r2SCAN+rVV10 and r2SCAN predicts that MgZnSe2 in P-4m2 has a centre of the most intense infrared absorption band of 285 cm⁻¹, an I$_{IR}$ of the strongest band of 342 km/mol, an infrared intensity sum of 919 km/mol and a largest ω$_{LO}$ among the polar modes of 351 cm⁻¹.